Within HSE06 hybrid DFT, Br1 F5 (Cmc2$_{1}$) is found to have a calculated band gap of 5.27 eV.